First-principles data

Heusler Fe2TiSn [Fm-3m] | Meep, on r2SCAN | wire-grid extinction ratio at 365 nm 32.3 dB | wire-grid transmittance at 365 nm 65 %
Ga1 Nb1 Ni2 [P63/mmc] | Meep, on r2SCAN | wire-grid extinction ratio at 365 nm 36.7 dB | wire-grid transmittance at 365 nm 66 %
Bi3 Fe1 O7 [P21] | Meep, on r2SCAN+U with the gap of HSE06 | wire-grid extinction ratio at 365 nm 9.2 dB | wire-grid transmittance at 365 nm 79 %
Au1 Cu1 Se3 [C2/c] | Meep, on r2SCAN | wire-grid extinction ratio at 365 nm 16.0 dB | wire-grid transmittance at 365 nm 70 %
Cu1 Fe1 Na2 O4 [P2/m] | Meep, on r2SCAN+U with the gap of HSE06 | wire-grid extinction ratio at 365 nm 13.1 dB | wire-grid transmittance at 365 nm 69 %
PtAg7 [Fm-3m] | Meep, on r2SCAN | wire-grid extinction ratio at 365 nm 15.1 dB | wire-grid transmittance at 365 nm 59 %
Ca2 Co1 Ru3 Si4 [P-4m2] | Meep, on r2SCAN | wire-grid extinction ratio at 365 nm 23.2 dB | wire-grid transmittance at 365 nm 65 %
Ni1 Ru1 Zr2 [Fm-3m] | Meep, on r2SCAN | wire-grid extinction ratio at 365 nm 40.9 dB | wire-grid transmittance at 365 nm 63 %